Computed values

With SevenNet-l3i5 (machine-learned potential), we obtain for SiGe in Pm an E − EWZ of -37.25 meV atom⁻¹.
With r2SCAN, we obtain for a sheet of WMoS4 an electron affinity (EA) of 4.24 eV.
Calculations on PtS₂Se₂Zr in No. 6 with PBE+D3(BJ) yield an atomic volume of 20.9 Å^3/atom.
Calculations on alpha-TiNBr in Pmmn (-3% uniaxial strain along [001]) with PBE+D3(BJ) (remark: without LO-TO splitting) yield a highest Γ-point phonon frequency of 638 cm^-1.
With MACE-MPA-0 (machine-learned potential), we obtain for ordered In₀.₅Ga₂.₅N₂As in No. 8 a softest optical mode frequency at q = 0 (negative if unstable) of 59.95 cm^-1.
With SevenNet-l3i5 (machine-learned potential), we obtain for HfNb₃Ru₅Ti in No. 6 an atomic volume of 16.0 Å^3/atom.
Calculations on In4YSc3N8 in P3m1 with HSEsol yield a calculated E_gap of 1.87 eV.
Calculations on BaHfN₂ in No. 160 (+1.2% (0001) biaxial strain) with PET-MAD-S 1.6+D3(BJ) (machine-learned potential) yield an E_strain of 3.325 meV atom⁻¹ and a direction-averaged in-plane stress σip (positive for tension) of 2.263 GPa.
With MACE-MPA-0 (machine-learned potential), we obtain for As₂BSc in No. 8 a G_VRH of 35.41 GPa and a Young's modulus (Voigt–Reuss–Hill average) of 89.56 GPa.
Calculations on GaAlN2 in P3m1 (-1.6% biaxial strain in the (0001) plane) with r2SCAN yield an atomic volume of 10.8 Å^3/atom.
With PBE, we obtain for Co₂CuNi in No. 25 (-1.2% (001) biaxial strain) a magnetic moment of 0.96 Bohr magnetons per atom.
With PBE, we obtain for AgAuCu₂ in No. 156 an electronic DOS in a window of about ±0.2 eV centered on the Fermi energy of 0.297 states/eV per atom and an average Fermi velocity of 10.79 10⁵ m/s.
As measured, unstrained Co5La (CaCu5 type, P6/mmm) has a saturation moment per atom of 1.18 μB (4.2 K). Calculations on CaCu5-type Co₅La in No. 191 (+0.75% (0001) biaxial strain) with PBE yield a magnetic moment of 1.15 Bohr magnetons per atom.
With GW (G₀W₀@PBEsol), we obtain for KNaO in No. 216 a calculated E_gap of 3.14 eV.
With LDA, we obtain for In₃PSb₂ in No. 139 (at 1 GPa) an electronic DOS in a window of about ±0.2 eV centered on the Fermi energy of 0.551 states/eV per atom.
With LDA, we obtain for O₇TeZn₄ in No. 216 a G_VRH of 34.17 GPa, a Young's modulus (Voigt–Reuss–Hill average) of 95.45 GPa, an elastic modulus C11 of 175.2 GPa, an elastic modulus C12 of 143.4 GPa, an elastic modulus C44 of 56.68 GPa and a VRH Poisson's ratio of 0.397.